Compound & Case & Theory & Remark & Result \\
\hline
reaction Ti(CH3CH(CH3)O)2(NH2)* → Ti(CH3CH(CH3)OH)(CH3CH(CH3)O)(NH)* on N/Ti-terminated TiN(100) & - & harmonic transition-state theory on optB88-vdW//rev-vdW-DF2 & the same calculation in rev-vdW-DF2 missed its lab check on barriers & log10(k1/s⁻¹), forward step, T = 200 °C -4.8; log10(k1/s⁻¹), forward step, T = 300 °C -1.7; log10(k1/s⁻¹), forward step, T = 400 °C 0.5; lg(k_rev/s⁻¹) at 300 °C 12.4 \\
CO* dissociation to C* and O* on the Mo(110) surface in the presence of preadsorbed oxygen (10.7 atoms/nm²) & slab area 1.12 × 10⁻¹⁴ cm² per cell & harmonic transition-state theory on r2SCAN+rVV10//rev-vdW-DF2 & the same calculation in rev-vdW-DF2 missed its lab check on clean surfaces' barriers; the layer has a lower arrangement that the search missed; the layer rearranges into a higher form than its reference, and a lower one may exist & log10(k1/s⁻¹), forward step, T = 200 °C 0.6; log10(k1/s⁻¹), forward step, T = 300 °C 2.5; log10(k1/s⁻¹), forward step, T = 400 °C 3.8; log10 kb (s⁻¹ per site, unit coverages) at 300 °C -10.5 \\
SiHOC(CH3)(CHC(CH3)(O))(a) fragmentation to acac(a) + SiH(a) on (011)-oriented IrSi with a terminating layer of Si (axes chosen so that b < a < c) & acac: acetylacetonate & harmonic transition-state theory on RPBE//rev-vdW-DF2 & a much lower path may exist & log10(k1/s⁻¹), forward step, T = 200 °C 3.1; log10(k1/s⁻¹), forward step, T = 300 °C 5.1; log10(k1/s⁻¹), forward step, T = 400 °C 6.5; log10 kb (s⁻¹ per site, unit coverages) at 300 °C 12.7 \\
dissociation of SiI3N(C(CH3)(NCH3))(CH3)* into Me-amd* and SiI3* on the Ni-terminated δ-Ni2Si(100) surface (axes b < a < c) & Me-amd: N,N'-dimethylacetamidinate & harmonic transition-state theory on r2SCAN+rVV10//rev-vdW-DF2 & the same calculation in rev-vdW-DF2 missed its lab check on barriers; a lower, chelated state may have been missed; the path may rise further; only an estimate, as no saddle converged; further bonds break past the saddle & log10(k1/s⁻¹), forward step, T = 200 °C 11.7; log10(k1/s⁻¹), forward step, T = 300 °C 11.8; log10(k1/s⁻¹), forward step, T = 400 °C 11.9 \\
SiClOH(a) → SiOH(a) + Cl(a) on the Si-terminated (112) face of the tetragonal polymorph of WSi2 & - & harmonic transition-state theory on rev-vdW-DF2 & this method missed its lab check on barriers & log10(k1/s⁻¹), forward step, T = 200 °C 9.3; log10(k1/s⁻¹), forward step, T = 300 °C 9.9; log10(k1/s⁻¹), forward step, T = 400 °C 10.3 \\
reaction Ru(C2H5)Cp(CO)2* → Ru(C2H5)Cp(CO)* + CO* on Ru(0001) precovered with 1.3 (Cp) per nm² & slab area 1.59 × 10⁻¹⁴ cm² per cell & harmonic transition-state theory on optB88-vdW//rev-vdW-DF2 & the same calculation in rev-vdW-DF2 missed its lab check on clean surfaces' barriers; may be too fast, as any rise to the separated fragments isn't counted & log10(k1/s⁻¹), forward step, T = 200 °C 12.9; log10(k1/s⁻¹), forward step, T = 300 °C 12.9; log10(k1/s⁻¹), forward step, T = 400 °C 12.9; log10 of the reactive sticking coefficient at 300 °C, neglecting site blocking by the layer 0.0 \\
reaction Ru(Me-amd)2(CO)* → Ru(Me-amd)(CO)* + Me-amd* on Al-terminated RuAl(100) & Me-amd: N,N'-dimethylacetamidinate & harmonic transition-state theory on r2SCAN+rVV10//rev-vdW-DF2 & the same calculation in rev-vdW-DF2 missed its lab check on barriers; the barrier may be too low, as DFT didn't follow the whole path & log10(k1/s⁻¹), forward step, T = 200 °C 7.8; log10(k1/s⁻¹), forward step, T = 300 °C 8.8; log10(k1/s⁻¹), forward step, T = 400 °C 9.5; log10 kb (s⁻¹ per site, unit coverages) at 300 °C 2.6 \\
surface reaction cyclo[CH2CH2CH2CH2CH2CH2](ads) → cyclo[CH2CH2CH2CH2CH2CH](ads) + H(ads) on Ni(111) & - & harmonic transition-state theory on r2SCAN+rVV10//rev-vdW-DF2 & the same calculation in rev-vdW-DF2 missed its lab check on barriers & log10(k1/s⁻¹), forward step, T = 200 °C 4.9; log10(k1/s⁻¹), forward step, T = 300 °C 6.2; log10(k1/s⁻¹), forward step, T = 400 °C 7.1; log10 kb (s⁻¹ per site, unit coverages) at 300 °C 8.3; log10 of the reactive uptake coefficient per gas-surface collision at T = 300 °C -2.8 \\
bond scission in adsorbed SiClF3 yielding SiClF2* + F* on the Ni/Si termination of NiSi(010) (Miller indices for b < a < c) & - & harmonic transition-state theory on rev-vdW-DF2 & this method missed its lab check on barriers & log10(k1/s⁻¹), forward step, T = 200 °C 4.5; log10(k1/s⁻¹), forward step, T = 300 °C 5.8; log10(k1/s⁻¹), forward step, T = 400 °C 6.8; log10 kb (s⁻¹ per site, unit coverages) at 300 °C -1.3; log10 of the reactive uptake coefficient per gas-surface collision at T = 300 °C -8.0 \\
the reaction CO2* → CO* + O* on Rh(111) precovered with 9.9 O per nm² & 1.01 nm² cell & harmonic transition-state theory on r2SCAN+rVV10//rev-vdW-DF2 & the same calculation in rev-vdW-DF2 missed its lab check on clean surfaces' barriers; the layer rearranges into a higher form than its reference, and a lower one may exist; the search may have missed a lower arrangement of the layer; the slab's lower magnetic state isn't used & log10(k1/s⁻¹), forward step, T = 200 °C -13.0; log10(k1/s⁻¹), forward step, T = 300 °C -8.9; log10(k1/s⁻¹), forward step, T = 400 °C -6.0; log10 kb (s⁻¹ per site, unit coverages) at 300 °C 3.1; log10 of the reactive sticking coefficient at 300 °C, neglecting site blocking by the layer -20.4 \\
CH3NCH* dissociation to CH3NC* and H* on the Mo/N termination of β-Mo2N(001) & - & harmonic transition-state theory on RPBE//rev-vdW-DF2 & - & log10(k1/s⁻¹), forward step, T = 200 °C 9.1; log10(k1/s⁻¹), forward step, T = 300 °C 9.8; log10(k1/s⁻¹), forward step, T = 400 °C 10.4; log10 kb (s⁻¹ per site, unit coverages) at 300 °C 8.2 \\
splitting of chemisorbed (CH3)3CNH2 into adsorbed (CH3)3CNH and a hydrogen adatom on Si-terminated Mo5Si3(110) & - & harmonic transition-state theory on optB88-vdW//rev-vdW-DF2 & the same calculation in rev-vdW-DF2 missed its lab check on barriers & log10(k1/s⁻¹), forward step, T = 200 °C 5.5; log10(k1/s⁻¹), forward step, T = 300 °C 6.7; log10(k1/s⁻¹), forward step, T = 400 °C 7.6; log10 kb (s⁻¹ per site, unit coverages) at 300 °C -1.4; log10 of the reactive uptake coefficient per gas-surface collision at T = 300 °C -1.6 \\
reaction COH* → OH* + C* on Mo/Si-terminated tetragonal MoSi2(110) & - & harmonic transition-state theory on r2SCAN+rVV10//rev-vdW-DF2 & the same calculation in rev-vdW-DF2 missed its lab check on barriers & log10(k1/s⁻¹), forward step, T = 200 °C 3.7; log10(k1/s⁻¹), forward step, T = 300 °C 5.2; log10(k1/s⁻¹), forward step, T = 400 °C 6.3; log10 kb (s⁻¹ per site, unit coverages) at 300 °C -2.3 \\
the reaction Ti(CH3CH(CH3)O)3(CH3C(CH3)O)* → Ti(CH3CH(CH3)O)3* + CH3C(CH3)O* on Al-terminated Al3Ti(110) & - & harmonic transition-state theory on optB88-vdW//rev-vdW-DF2 & the same calculation in rev-vdW-DF2 missed its lab check on barriers & log10(k1/s⁻¹), forward step, T = 200 °C 2.6; log10(k1/s⁻¹), forward step, T = 300 °C 4.5; log10(k1/s⁻¹), forward step, T = 400 °C 5.8; log10 kb (s⁻¹ per site, unit coverages) at 300 °C 7.7 \\
reaction Al(hfac)I* → Al(hfac)* + I* on Al-terminated θ-CuAl2(001) & hfac: hexafluoroacetylacetonate & harmonic transition-state theory on r2SCAN+rVV10//rev-vdW-DF2 & the same calculation in rev-vdW-DF2 missed its lab check on barriers & log10(k1/s⁻¹), forward step, T = 200 °C 4.2; log10(k1/s⁻¹), forward step, T = 300 °C 5.8; log10(k1/s⁻¹), forward step, T = 400 °C 6.9; log10 kb (s⁻¹ per site, unit coverages) at 300 °C 9.2 \\
dissociation of cyclo[C(CH3)CH2CH2CH2CH]* into cyclo[C(CH3)CH2CH2CHCH]* and H* on Sc/Si-terminated ScSi(010) (c < a < b setting) & - & harmonic transition-state theory on rev-vdW-DF2 & this method missed its lab check on barriers; the program warned about an electronic state & log10(k1/s⁻¹), forward step, T = 200 °C 7.2; log10(k1/s⁻¹), forward step, T = 300 °C 8.1; log10(k1/s⁻¹), forward step, T = 400 °C 8.7; log10 kb (s⁻¹ per site, unit coverages) at 300 °C 4.9; log10 of the reactive uptake coefficient per gas-surface collision at T = 300 °C -1.5 \\
splitting of chemisorbed SiBr2I2 into adsorbed SiBr2I and an iodine adatom on Si-terminated NbSi2(10-12) & - & harmonic transition-state theory on r2SCAN+rVV10//rev-vdW-DF2 & the same calculation in rev-vdW-DF2 missed its lab check on barriers & log10(k1/s⁻¹), forward step, T = 200 °C 11.6; log10(k1/s⁻¹), forward step, T = 300 °C 11.8; log10(k1/s⁻¹), forward step, T = 400 °C 11.9; log10 kb (s⁻¹ per site, unit coverages) at 300 °C -3.2; log10 of the reactive uptake coefficient per gas-surface collision at T = 300 °C -0.1 \\
dissociation of adsorbed HCHO into adsorbed HCO and an adsorbed H atom on Al-terminated γ-TiAl(110) & - & harmonic transition-state theory on RPBE//rev-vdW-DF2 & - & log10(k1/s⁻¹), forward step, T = 200 °C 5.1; log10(k1/s⁻¹), forward step, T = 300 °C 6.5; log10(k1/s⁻¹), forward step, T = 400 °C 7.5; log10 kb (s⁻¹ per site, unit coverages) at 300 °C 6.7; log10 of the reactive uptake coefficient per gas-surface collision at T = 300 °C -0.9 \\
reaction dmap* → CH3N(CH3)CH2C(CH3)O* + H* on Cu(111) & dmap: 1-dimethylamino-2-propoxide & harmonic transition-state theory on rev-vdW-DF2 & this method missed its lab check on barriers & log10(k1/s⁻¹), forward step, T = 200 °C 2.8; log10(k1/s⁻¹), forward step, T = 300 °C 4.7; log10(k1/s⁻¹), forward step, T = 400 °C 6.1; log10 kb (s⁻¹ per site, unit coverages) at 300 °C 8.0 \\
CHOH(ads) → HCO(ads) + H(ads) on the W(110) surface & - & harmonic transition-state theory on rev-vdW-DF2 & this method missed its lab check on barriers & log10(k1/s⁻¹), forward step, T = 200 °C 8.0; log10(k1/s⁻¹), forward step, T = 300 °C 8.9; log10(k1/s⁻¹), forward step, T = 400 °C 9.5; log10 kb (s⁻¹ per site, unit coverages) at 300 °C -5.0 \\
bond-breaking step that turns adsorbed AlH2(CH3) into adsorbed AlH(CH3) plus hydrogen adatom on Al/Sc-terminated Al3Sc(111) & - & harmonic transition-state theory on optB88-vdW//rev-vdW-DF2 & the same calculation in rev-vdW-DF2 missed its lab check on barriers & log10(k1/s⁻¹), forward step, T = 200 °C 13.0; log10(k1/s⁻¹), forward step, T = 300 °C 13.0; log10(k1/s⁻¹), forward step, T = 400 °C 13.0; log10 kb (s⁻¹ per site, unit coverages) at 300 °C 10.0; log10 of the reactive uptake coefficient per gas-surface collision at T = 300 °C 0.0 \\
the reaction SiCl2* → SiCl* + Cl* on Co/Si-terminated CoSi(100) & - & harmonic transition-state theory on rev-vdW-DF2 & this method missed its lab check on barriers; the saddle has no imaginary mode on a rigid slab & log10(k1/s⁻¹), forward step, T = 200 °C 10.0; log10(k1/s⁻¹), forward step, T = 300 °C 10.5; log10(k1/s⁻¹), forward step, T = 400 °C 10.8; log10 kb (s⁻¹ per site, unit coverages) at 300 °C 9.8; log10 of the reactive uptake coefficient per gas-surface collision at T = 300 °C 0.0 \\
bond-breaking step that turns adsorbed CH3OH into adsorbed CH3O plus hydrogen adatom on Al/Ni-terminated NiAl(110) & - & harmonic transition-state theory on RPBE//rev-vdW-DF2 & - & log10(k1/s⁻¹), forward step, T = 200 °C 7.3; log10(k1/s⁻¹), forward step, T = 300 °C 8.2; log10(k1/s⁻¹), forward step, T = 400 °C 8.8; log10 kb (s⁻¹ per site, unit coverages) at 300 °C 5.4; log10 of the reactive uptake coefficient per gas-surface collision at T = 300 °C -6.3 \\
Hf(NH2)Cl4* → HfCl4* + NH2* on Hf/N-terminated HfN(100) & - & harmonic transition-state theory on RPBE//rev-vdW-DF2 & the program warned about an electronic state & log10(k1/s⁻¹), forward step, T = 200 °C 0.7; log10(k1/s⁻¹), forward step, T = 300 °C 2.8; log10(k1/s⁻¹), forward step, T = 400 °C 4.3; log10 kb (s⁻¹ per site, unit coverages) at 300 °C 6.9 \\